Compound, Symmetry, Functional, Result
rhombohedral LiBa2Ir3, R-3m, DFT-PBE, volume 21.1 Å³ per atom
monoclinic YCCl, C2/m, r2SCAN+rVV10, volume 19.7 Å³ per atom
rhombohedral Te3I, R-3m, r2SCAN+rVV10, calculated band gap 0.00 eV
Hf10N13, C2/m, DFT-r2SCAN, volume 13.2 Å³ per atom